r2SCAN gives W3MoS8 in #187 an average electron effective mass of 0.56 m_0.

rev-vdW-DF2 gives HfPtS4 in P2/m an average electron effective mass of 0.43 m_0.

PBE predicts that NaNbS2 in P63/mmc (-3% biaxial strain in the (10-10) plane) (remark: doubtful) has an average electron effective mass of 0.63 m_0.

PBE gives cubic cesium tin bromide (+1% uniaxial strain along [110]) an average electron effective mass of 0.14 m_0.

PBE+D3(BJ) gives trigonal Se in P3221 (-2% uniaxial strain along [0001]) an average electron effective mass of 0.12 m_0.

PBE gives NaBr (sodium bromide) in #221 (on the lattice of NaCl) an average electron effective mass of 0.28 m_0.

PBE predicts that CsCu2Cl3 in #63 (+3% biaxial strain in the (001) plane) has an average electron effective mass of 0.43 m_0.

PBE predicts that CsBaI3 in #221 has an average electron effective mass of 0.39 m_0.

GLLB-SC gives In3GaN4 in #12 (+1.6% biaxial strain in the (001) plane) an average electron effective mass of 0.09 m_0.

PBE predicts that Zn2Ta2O7 in #12 has an average electron effective mass of 1.21 m_0.

RPBE predicts that Ga3Al3As5Sb in Cm has an average electron effective mass of 0.08 m_0.

PBE+D3(BJ) gives Sn3S5Se in #156 (-0.75% biaxial strain in the (0001) plane) an average electron effective mass of 0.36 m_0.

optB88-vdW gives GaAlP2 in P3m1 (+0.75% uniaxial strain along [11-20]) an average electron effective mass of 0.38 m_0.

PBE predicts that GeSiO4 in #4 (-0.75% biaxial strain in the (001) plane) has an average electron effective mass of 0.57 m_0.

PBEsol+D3 predicts that CdZnSSe in #156 (-0.75% biaxial strain in the (0001) plane) has an average electron effective mass of 0.10 m_0.

PBE+SOC gives HgSO4 (mercuric sulfate) in #216 (at 4 GPa) an average electron effective mass of 0.50 m_0.